{"compound": "lisitsynite (KSi2BO6)", "method": "DFT-r2SCAN", "largest shear thickness coupling k2 [%]": 0.5, "largest clamped film e31f [C/m²]": 0.12, "largest harvesting figure [GPa]": 0.31}
{"compound": "Bi2Pt4Ti3Sb2", "space_group": "I-42m", "method": "DFT-r2SCAN", "largest shear thickness coupling k2 [%]": 1.2, "largest clamped film e31f [C/m²]": 0.42, "largest harvesting figure [GPa]": 0.8}
{"compound": "YAsS3", "space_group": "Ama2", "method": "r²SCAN+rVV10 and r²SCAN", "largest shear thickness coupling k2 [%]": 2.1, "largest clamped film e31f [C/m²]": 0.35, "largest harvesting figure [GPa]": 1.6}
{"compound": "RhTiAs", "space_group": "F-43m", "method": "DFT-r2SCAN", "largest shear thickness coupling k2 [%]": 1.1, "largest clamped film e31f [C/m²]": 0.48, "largest harvesting figure [GPa]": 1.0}
{"compound": "ordered InTe0.5Se0.5", "space_group": "P-6m2", "method": "r²SCAN+rVV10 and r²SCAN", "largest shear thickness coupling k2 [%]": 0.0, "largest clamped film e31f [C/m²]": 0.02, "largest harvesting figure [GPa]": 0}
{"compound": "La3CuGeS7", "space_group": "P63", "method": "DFT-r2SCAN", "largest shear thickness coupling k2 [%]": 5.2, "largest clamped film e31f [C/m²]": 0.75, "largest harvesting figure [GPa]": 3.7}
{"compound": "ordered Cd0.5Zn0.5O", "space_group": "P-4m2", "method": "DFT-r2SCAN", "largest shear thickness coupling k2 [%]": 22.1, "largest clamped film e31f [C/m²]": 1.28, "largest harvesting figure [GPa]": 15.0}
{"compound": "ordered inverse spinel magnesium indium oxide", "space_group": "P4_122", "method": "DFT-r2SCAN", "largest shear thickness coupling k2 [%]": 0.0, "largest clamped film e31f [C/m²]": 0.01, "largest harvesting figure [GPa]": 0}
{"compound": "Cd3BeS4", "space_group": "P-43m", "method": "DFT-r2SCAN", "largest shear thickness coupling k2 [%]": 1.8, "largest clamped film e31f [C/m²]": 0.23, "largest harvesting figure [GPa]": 0.66}
{"compound": "Tl2HgSnTe4", "space_group": "I-42m", "method": "r²SCAN+rVV10 and r²SCAN", "largest shear thickness coupling k2 [%]": 0.6, "largest clamped film e31f [C/m²]": 0.17, "largest harvesting figure [GPa]": 0.11}
{"compound": "SnCuHo3S7", "space_group": "P6_3", "method": "DFT-r2SCAN", "largest shear thickness coupling k2 [%]": 4.5, "largest clamped film e31f [C/m²]": 0.51, "largest harvesting figure [GPa]": 1.9}
{"compound": "BaH2TeO2F4", "space_group": "Pmn21", "method": "DFT-r2SCAN", "largest shear thickness coupling k2 [%]": 4.1, "largest clamped film e31f [C/m²]": 0.41, "largest harvesting figure [GPa]": 2.7}
{"compound": "half-Heusler CoZrSb", "space_group": "F-43m", "method": "DFT-r2SCAN", "largest shear thickness coupling k2 [%]": 1.0, "largest clamped film e31f [C/m²]": 0.52, "largest harvesting figure [GPa]": 1.2}
{"compound": "NdPO4", "space_group": "P6222", "method": "DFT-r2SCAN", "largest shear thickness coupling k2 [%]": 0.0, "largest clamped film e31f [C/m²]": 0.03, "largest harvesting figure [GPa]": 0.02}
{"compound": "BeCsAsO4", "space_group": "Pna2_1", "method": "DFT-r2SCAN", "largest shear thickness coupling k2 [%]": 3.2, "largest clamped film e31f [C/m²]": 0.36, "largest harvesting figure [GPa]": 2.3}
{"compound": "polar Dion–Jacobson phase Nb2NdCsO7", "method": "DFT-r2SCAN", "largest shear thickness coupling k2 [%]": 13.0, "largest clamped film e31f [C/m²]": 1.05, "largest harvesting figure [GPa]": 4.2}
{"compound": "Cu3NbTe2Se2", "space_group": "Cmm2", "method": "r²SCAN+rVV10 and r²SCAN", "largest shear thickness coupling k2 [%]": 1.0, "largest clamped film e31f [C/m²]": 0.17, "largest harvesting figure [GPa]": 0.38}
{"compound": "MgBeTe2", "space_group": "P-4m2", "method": "r²SCAN+rVV10 and r²SCAN", "largest shear thickness coupling k2 [%]": 0.3, "largest clamped film e31f [C/m²]": 0.08, "largest harvesting figure [GPa]": 0.09}
{"compound": "Cd2HgTe3", "space_group": "Cc", "method": "r²SCAN+rVV10 and r²SCAN", "largest shear thickness coupling k2 [%]": 0.4, "largest clamped film e31f [C/m²]": 0.10, "largest harvesting figure [GPa]": 0.1}
{"compound": "AgAlGeS4", "space_group": "I-4", "method": "DFT-r2SCAN", "largest shear thickness coupling k2 [%]": 2.0, "largest clamped film e31f [C/m²]": 0.24, "largest harvesting figure [GPa]": 0.86}
{"compound": "IrNiSbO6", "space_group": "P4_2nm", "method": "r²SCAN+U and HSE06", "largest shear thickness coupling k2 [%]": 0.2, "largest clamped film e31f [C/m²]": 0.22, "largest harvesting figure [GPa]": 0.37}
{"compound": "ZnGa2Te3S", "space_group": "P1", "method": "r²SCAN+rVV10 and r²SCAN", "largest shear thickness coupling k2 [%]": 0.4, "largest clamped film e31f [C/m²]": 0.10, "largest harvesting figure [GPa]": 0.09}
{"compound": "V3InO8", "space_group": "P1", "method": "r²SCAN+U and HSE06", "largest shear thickness coupling k2 [%]": 10.5, "largest clamped film e31f [C/m²]": 1.15, "largest harvesting figure [GPa]": 9.4}
{"compound": "BeHgTe2", "space_group": "Pna2_1", "method": "r²SCAN+rVV10 and r²SCAN", "largest shear thickness coupling k2 [%]": 0.3, "largest clamped film e31f [C/m²]": 0.11, "largest harvesting figure [GPa]": 0.1}